{"formula": "corundum V2O3", "case": "(0001) slab, 7.1 Å thin film", "xc": "SevenNet-l3i5 (machine-learned potential)", "surface energy per unit area [J m-2]": 1.29}
{"formula": "Cs2LiVS4", "sg": "Fddd", "case": "(100) surface, 5.8 Å film", "xc": "revPBE", "remark": "doubtful: it includes the strain energy of another functional's geometry", "surface energy per unit area [J m-2]": 0.65}
{"formula": "Ca3NAs", "sg": "Pnma", "case": "(001) surface, 10.0 Å film", "xc": "MACE-MPA-0 (machine-learned potential)", "surface energy per unit area [J m-2]": 0.77}
{"formula": "hexagonal SnMn3", "sg": "P6_3/mmc", "case": "(0001) slab, 4.3 Å thin film", "xc": "DFT-PBE", "surface energy per unit area [J m-2]": 1.39}